Computed values

With HISS, we obtain for ordered Zr2Ge0.5Si0.5 (space group I422) (ε_biax = -4.5% in the (100) plane) a theoretical bandgap energy of 0.0 eV.
Calculations on Ta3VPt4 intermetallic (space group I4/mmm) with HISS yield an average volume per atom of 15 Å3/atom.
With HSE06, we obtain for LiSbTe2 (space group P4mm) an average volume per atom of 29 Å3/atom.
With r2SCAN, we obtain for WNbGe2Si2 (space group Cm) a total EPC strength λ of 0.257 and a 300 K electron mean free path of 11.26 nm.
Calculations on CuGa3P2S2 (space group P-4m2) with PBEsol yield a bulk elastic modulus of 86 GPa.
With PET-OMAD-S+D3(BJ) (machine-learned potential), we obtain for Ca2BeSbBi (space group Cmc21) a lowest q = 0 optical phonon frequency ν_opt (minus sign if imaginary) of 53.64 cm⁻¹, a lattice thermal conductivity at 300 K, averaged over x, y and z of 2.357 W/mK and an orientation-averaged phonon thermal conductivity at 300 K for isotopically pure material of 2.374 W/mK.
With PET-OMat-S+D3(BJ) (machine-learned potential), we obtain for YGaTe3 (space group Cmc21) a Hill-averaged shear modulus GH of 13.15 GPa, a Hill-averaged Young's modulus of 33.72 GPa and a Poisson's ratio νH in the Hill approximation of 0.283.
Calculations on SnGe2S6 (space group C2/c) with AM05 yield an average volume per atom of 26 Å3/atom.
Calculations on Na2SrGeBr6 (space group R3) with r2SCAN yield a conduction-band effective mass of 1.33 m_e.
With r2SCAN, we obtain for Lu2O2Te (space group P-3m1) (-0.5% biaxial strain in the (10-10) plane) a strain energy Es of 0.611 meV atom⁻¹ and a mean biaxial stress (tension positive) of -1.108 GPa.
With PBEsol, we obtain for Ta2Mn2IrRh3 (space group Fmmm) a density of 14.47 g cm⁻³, an average distance from each atom to its closest neighbor of 2.687 Å, a unit-cell parameter a of 7.461 Å, a lattice parameter b of 7.735 Å, a c lattice constant of 7.737 Å and an average distance between Ir and its 12 nearest neighbours of 2.703 Å.
Calculations on strontium calcium selenide (SrCa2Se3) (space group P-3m1) with PBEsol yield a lowest q = 0 optical phonon frequency ν_opt (minus sign if imaginary) of 86.47 cm⁻¹, a ⟨ε∞⟩ of 5.715, a static refractive index n(0) averaged over directions of 2.390 and an optical birefringence (extraordinary minus ordinary) of 0.004.
Calculations on MgScCu (space group I4mm) with optPBE-vdW yield a ⟨ρλ⟩ (orientational average) of 9.936 10⁻¹⁶ Ω m², a basal-plane ρλ of 10.18 10⁻¹⁶ Ω m², a ρλ figure of merit for c-axis transport of 9.481 10⁻¹⁶ Ω m², a Poisson's ratio νH in the Hill approximation of 0.257, a polycrystalline longitudinal elastic wave velocity vl of 5.196 km s⁻¹ and a transverse wave speed cT in a polycrystalline solid of 2.970 km s⁻¹.
Calculations on Sr4CdO5 (space group I4/mmm) with MACE-MPA-0 (machine-learned potential) (remark: without LO-TO splitting) yield a highest-frequency Γ mode without LO–TO splitting of 477 cm⁻¹.
Calculations on Hg2ZnSeTe2 (space group Imm2) with PET-OMat-S (machine-learned potential) (remark: without LO-TO splitting) yield a highest-frequency Γ mode without LO–TO splitting of 169 cm⁻¹.
With r2SCAN, we obtain for potassium iridium selenide (KIrSe2) (space group P-3m1) a unit-cell parameter a of 3.857 Å, a c lattice constant of 7.195 Å, a density of 6.972 g cm⁻³ and an average distance from each atom to its closest neighbor of 2.717 Å.
Experimentally, unstrained Mn3Ge (D0_22, I4/mmm) has a saturation moment per atom of 0.23 μB (298 K, composition Mn3.4Ge). With PBEsol, we obtain for D019 Mn3Ge (ε_biax = -1.2% in the (11-20) plane) a net magnetic moment μ of 1.1 Bohr magnetons per atom.
With PBEsol, we obtain for AuCuZn intermetallic (space group P3m1) (remark: without LO-TO splitting) a highest-frequency Γ mode without LO–TO splitting of 215 cm⁻¹.
Calculations on VTaNb (space group P3m1) (on the lattice of TiTaNb) with PBEsol yield a phonon-limited basal-plane resistivity at 300 K of 44.44 micro-ohm cm, a c-axis electron-phonon resistivity at 300 K of 38.70 micro-ohm cm, a total EPC strength λ of 1.312 and a 300 K electron mean free path of 1.558 nm.
Calculations on Pt2Cu2AsPS4 (space group Cm) with HSE06 (remark: doubtful) yield a theoretical bandgap energy of 0.7 eV.
With r2SCAN+D3(BJ), we obtain for ordered HfSe1.5Te0.5 (space group Cm) (pressurized to 2 GPa) a distance from selenium to the furthest atom in its first coordination sphere of 2.669 Å and a relative volume variation of -5.769 %.
Calculations on cobalt aluminum silicide (CoAlSi) (space group P21/m) with MACE-MPA-0 (machine-learned potential) yield a bulk elastic modulus of 159 GPa.
Calculations on TaNbO2Br4I2 (space group Cm) with SevenNet-l3i5+D3(BJ) (machine-learned potential) yield a ΔEf of -1.5 eV/atom.
Calculations on Ti2BTe (space group R-3m) (on the lattice of Hf2BTe) with SCAN yield a D(E) averaged from about 0.2 eV below to about 0.2 eV above EF of 0.704 states/eV per atom and a Fermi-surface average of vF of 3.044 10⁵ m/s.